Simulation summary

According to r2SCAN, F impurity at the Σ9 (221)[1-10] symmetric tilt grain boundary in face-centered cubic Ir (one impurity atom per 0.89 nm²) (remark: not checked against measurements) has a free surface segregation energy E<sub>seg</sub> (bulk Ir substitutional reference, most stable site on either fracture surface, exothermic negative) of -4.90 eV.

According to r²SCAN+rVV10, Th impurity at the coincidence-matched Ir(111)/bilayer-graphene heterointerface (a single solute atom per 0.83 nm², 13:16 in-plane cell ratio, misoriented by 13.9°, graphene strained -0.5%/-0.5%) (remark: not checked against measurements; an idealized interface, with no sites tried inside the graphene) has a surface segregation energy, substitutional solute in bulk Ir to the Ir fracture surface, negative if bound of -4.70 eV.

At the r2SCAN level, interfacial Si in the Ir(111)/Ta-TaN(0001) coincidence interface (Ta-terminated TaN, WC structure type) (interfacial solute density of one atom per 1.02 nm², 16:13 surface cells in coincidence at 13.9°, TaN side strained by 2.7% and 2.7%) (remark: not checked against measurements; an idealized interface, with no sites tried inside the TaN; the host has moments that may be an artifact; the conductor would break within itself first) shows a ΔE<sub>seg</sub>^s, bulk Ir substitutional site → TaN fracture surface (negative if segregation is favored) of -0.50 eV.

At the r2SCAN level, Th at the coincidence-lattice interface between Ir(111) and Si-terminated 3C-SiC(111) (interfacial solute density of one atom per 0.77 nm², 4:3 surface cells in coincidence at 30°, SiC side strained by 1.9% and 1.9%) (remark: not checked against measurements; an idealized interface, with no sites tried inside the SiC; the conductor would break within itself first) shows a surface segregation energy, substitutional solute in bulk Ir to the Ir fracture surface, negative if bound of -4.37 eV.